{"formula": "dissociative electron capture by gaseous CoF2(OH) to give CoF(OH)⁻ and atomic fluorine", "xc": "CCSD(T)//ωB97X-D3(BJ)", "remark": "not checked against measurements; spin-contaminated", "thermochemical threshold energy at 0 K [eV]": 1.67}
{"formula": "reaction CuCl(PH3)(g) + e⁻ → Cu(PH3)⁺(g) + Cl⁻(g) + e⁻", "xc": "ωB97M-V//ωB97X-D3(BJ)", "remark": "not checked against measurements", "thermochemical threshold energy at 0 K [eV]": 7.15}
{"formula": "the gas-phase dissociative ionization e⁻ + InCl2(OEt) → InCl2⁺ + OEt + 2 e⁻", "xc": "B2GP-PLYP-D3(BJ)//ωB97X-D3(BJ)", "remark": "not checked against measurements; a structure keeps a stray imaginary mode", "thermochemical threshold energy at 0 K [eV]": 11.05}
{"formula": "the gas-phase ion-pair formation e⁻ + GeMe3(SiCl3) → GeMe3⁺ + SiCl3⁻ + e⁻", "xc": "B2GP-PLYP-D3(BJ)//ωB97X-D3(BJ)", "remark": "not checked against measurements", "thermochemical threshold energy at 0 K [eV]": 6.80}
{"formula": "gas-phase ion-pair formation e⁻ + SiMeBr → SiMe⁺ + Br⁻ + e⁻", "xc": "ωB97M-V//ωB97X-D3(BJ)", "remark": "not checked against measurements", "thermochemical threshold energy at 0 K [eV]": 7.42}
{"formula": "ion-pair dissociation of gaseous Pt(OH) into Pt⁺ and OH⁻ by electron impact", "xc": "r2SCAN-D4//ωB97X-D3(BJ)", "remark": "not checked against measurements", "thermochemical threshold energy at 0 K [eV]": 10.89}
{"formula": "the gas-phase dissociative ionization e⁻ + CoOCl2 → CoOCl + Cl⁺ + 2 e⁻", "xc": "ωB97M-V//ωB97X-D3(BJ)", "remark": "not checked against measurements; the double hybrid and the other functionals disagree", "thermochemical threshold energy at 0 K [eV]": 14.58}
{"formula": "the gas-phase dissociative ionization e⁻ + Ta(SiMe3)F4 → Ta(SiMe3)F3 + F⁺ + 2 e⁻", "xc": "ωB97M-V//ωB97X-D3(BJ)", "remark": "not checked against measurements", "thermochemical threshold energy at 0 K [eV]": 23.51}
{"formula": "the gas-phase dissociative electron attachment e⁻ + Sn(OtBu)2 → Sn(OtBu)⁻ + OtBu", "xc": "PBE0-D3(BJ)//ωB97X-D3(BJ)", "remark": "not checked against measurements", "thermochemical threshold energy at 0 K [eV]": 2.44}
{"formula": "the gas-phase dissociative electron attachment e⁻ + SiMe(OH)2 → SiMe(OH) + OH⁻", "xc": "B2GP-PLYP-D3(BJ)//ωB97X-D3(BJ)", "remark": "not checked against measurements", "thermochemical threshold energy at 0 K [eV]": 2.21}
{"formula": "reaction CoOI(g) + e⁻ → CoO⁺(g) + I⁻(g) + e⁻", "xc": "PBE0-D3(BJ)//ωB97X-D3(BJ)", "remark": "not checked against measurements", "thermochemical threshold energy at 0 K [eV]": 8.55}
{"formula": "the gas-phase dissociative electron attachment e⁻ + phenol → Ph + OH⁻", "xc": "B2GP-PLYP-D3(BJ)//ωB97X-D3(BJ)", "remark": "not checked against measurements", "thermochemical threshold energy at 0 K [eV]": 2.97}
{"formula": "gas-phase ion-pair formation e⁻ + MoO2(acac) → MoO(acac)⁺ + O⁻ + e⁻", "case": "acac: acetylacetonato", "xc": "r2SCAN-D4//ωB97X-D3(BJ)", "remark": "not checked against measurements", "thermochemical threshold energy at 0 K [eV]": 11.70}
{"formula": "gas-phase ion-pair formation e⁻ + Mo(EtCp)(CO)(NO) → Mo(EtCp)(NO)⁻ + CO⁺ + e⁻", "xc": "r2SCAN-D4//ωB97X-D3(BJ)", "remark": "not checked against measurements; the double hybrid and the other functionals disagree", "thermochemical threshold energy at 0 K [eV]": 14.88}
{"formula": "gas-phase negative ion formation via e⁻ + MnF4 → MnF3 + F⁻", "xc": "r2SCAN-D4//ωB97X-D3(BJ)", "remark": "not checked against measurements", "thermochemical threshold energy at 0 K [eV]": -0.21}
{"formula": "electron-induced ion-pair dissociation of gaseous MoCl5(SH) into Cl⁻ and a weakly bound MoCl4(SH)⁺ complex", "xc": "r2SCAN-D4//ωB97X-D3(BJ)", "remark": "not checked against measurements", "thermochemical threshold energy at 0 K [eV]": 5.97}